First-principles data

Q: What does the study of a defect (r²SCAN+rVV10, against HSE06's band edges) give for the Mn$_\text{i}$ defect in Bi$_{3}$SbTe$_{6}$ (space group R-3m, no. 166)?
A: The energy to form the interstitial from its elemental reservoir at a mid-gap Fermi level is -0.25 eV.

Task: estimate the the study of a defect (r²SCAN, against HSE06's band edges) result for interstitial Co in Cu4Sn7S16 (space group R3m).
Answer: energy to form the interstitial from its elemental reservoir at a mid-gap Fermi level -0.08 eV

Task: estimate the the study of a defect (r²SCAN, against HSE06's band edges, with one trapped carrier's self-interaction removed) result for the Na$_\text{i}$ defect in wolframite-type MoMgO$_{4}$ (space group P2/c, no. 13).
Answer: energy to form the interstitial from its elemental reservoir at a mid-gap Fermi level -1.58 eV